| compound | symmetry | case | theory | shear modulus G [GPa] | elastic modulus [GPa] |
|---|---|---|---|---|---|
| ordered InTe0.5S0.5 | Pmn21 | - | r²SCAN+rVV10 | 17.8 | 44.2 |
| ZnPdF6 | R-3 | - | r2SCAN | 30 | 72 |
| DyAu6In | Pmm2 | treated as non-magnetic | PBE | 18 | 52 |
| NaF2 | C2/m | - | r²SCAN+rVV10 | 17.8 | 46.4 |